Simulation summary

[r²SCAN+rVV10] monoclinic HfO2(-111), bare, reaction H2O → OH* + H* (dissociative adsorption), slab area 1.31 nm² per cell (remark: charges from the smooth valence density): Bader charge of the reacting Hf atom at the transition state = 2.68 e, Bader charge of the reacting H atom at the transition state = 0.65 e